Computed values

According to PBEsol, LaPtSb (F-43m) has a Voigt–Reuss–Hill shear modulus of 32.99 GPa, an E_Hill of 88.87 GPa, a stiffness matrix element C11 of 166.9 GPa, a stiffness matrix element C12 of 61.68 GPa and a stiffness matrix element C44 of 23.92 GPa.
According to optB88-vdW, S1 Se1 W1 (P-3m1) has a Voigt–Reuss–Hill shear modulus of 35.52 GPa, an E_Hill of 87.20 GPa, a stiffness matrix element C11 of 207.0 GPa, a stiffness matrix element C12 of 46.69 GPa and a stiffness matrix element C13 of 11.37 GPa.